DFT results

At the TM level, tetragonal Hf1 Ti2 Zn1 (P4/mmm) (remark: doubtful) shows a mean Fermi velocity ⟨v$_{F}$⟩ of 1.958 10⁵ m/s.
According to TPSS, Ba3Ca (P4/mmm) (on the lattice of Ba3Sr) has a mean Fermi velocity ⟨v$_{F}$⟩ of 1.943 10⁵ m/s.
According to LDA, tetragonal Hf1 La1 Pd2 (P4/mmm) (remark: doubtful) has a mean Fermi velocity ⟨v$_{F}$⟩ of 3.901 10⁵ m/s.
At the OFR2 level, tetragonal Au1 Ca2 Sn1 (P4/mmm) (remark: doubtful) shows a mean Fermi velocity ⟨v$_{F}$⟩ of 7.104 10⁵ m/s.
At the r2SCAN+D3(BJ) level, tetragonal Mg1 Zr3 (I4/mmm) (+1.5% biaxial strain in the (001) plane, other dimensions held) (remark: doubtful) shows a mean Fermi velocity ⟨v$_{F}$⟩ of 2.384 10⁵ m/s.
At the LDA level, tetragonal Ca1 Pt2 Y1 (P4/mmm) (+0.75% uniaxial strain along [001]) (remark: doubtful) shows a mean Fermi velocity ⟨v$_{F}$⟩ of 7.203 10⁵ m/s.
According to LDA, tetragonal Ga1 Ni1 Y2 (P4/mmm) (remark: doubtful) has a mean Fermi velocity ⟨v$_{F}$⟩ of 3.849 10⁵ m/s.
According to WC, tetragonal Te1 Zr3 (P4/mmm) (remark: doubtful) has a mean Fermi velocity ⟨v$_{F}$⟩ of 2.881 10⁵ m/s.
According to LDA, tetragonal Ag1 In2 Zn1 (P4mm) (remark: doubtful) has a mean Fermi velocity ⟨v$_{F}$⟩ of 11.17 10⁵ m/s.
According to SG4, trigonal Al3 Ru1 (P$\bar{3}$m1) (remark: doubtful) has a mean Fermi velocity ⟨v$_{F}$⟩ of 5.547 10⁵ m/s.
According to HSE06, tetragonal Ag1 Cu1 Pt1 (I4mm) (remark: doubtful) has a mean Fermi velocity ⟨v$_{F}$⟩ of 11.04 10⁵ m/s.
According to LDA, tetragonal ordered In$_{0.5}$Al$_{0.5}$Zn (P4/mmm) (remark: doubtful) has a mean Fermi velocity ⟨v$_{F}$⟩ of 10.69 10⁵ m/s.
According to HSE06, L12 Pd$_{3}$Cu (remark: doubtful) has a mean Fermi velocity ⟨v$_{F}$⟩ of 4.026 10⁵ m/s.
According to MS1, orthorhombic ordered YIn$_{0.5}$Al$_{0.5}$ (Amm2) (remark: doubtful) has a mean Fermi velocity ⟨v$_{F}$⟩ of 3.083 10⁵ m/s.
At the optB88-vdW level, tetragonal Au1 Pd2 Zn1 (P4/mmm) (remark: doubtful) shows a mean Fermi velocity ⟨v$_{F}$⟩ of 5.468 10⁵ m/s.
According to HSE06, IrPt (P4/mmm) (remark: doubtful) has a mean Fermi velocity ⟨v$_{F}$⟩ of 5.148 10⁵ m/s.